Calculated properties

O vacancy near the interface of Hf0.5Zr0.5O2/SiO2 on Si(001), 0.1 Å into the amorphous SiO2 from interface 2, the first interface of SiO2 with Hf0.5Zr0.5O2, total charge 0, reaction: the O vacancy + H2 → 2 H on its cations / r2SCAN meta-GGA (remark: one path at one site in one model; not checked against measurements) / ΔEIS vs. neutral site + H2(g): 0.63 eV / ETS relative to neutral site + H2(g): 0.95 eV / final-state energy relative to the isolated neutral site and gas-phase H2: -1.54 eV
monoclinic ZrO2 [P2_1/c, #14], bismuth-for-zirconium substitution, global-minimum configuration found for each charge state / HSE06 hybrid DFT (remark: not checked against measurements) / V_rel (q = +1, EF = VBM): 3.0 Å3 / relaxation volume at charge +1, Fermi level at the bottom of the conduction band: 2.4 Å3 / change in formation energy per unit tensile biaxial strain in the (001) plane for charge state +1 with the Fermi level at the valence band maximum: 21 meV/% / dE^f/dε under [100] uniaxial tension, charge state +1, EF = EV: 22 meV/%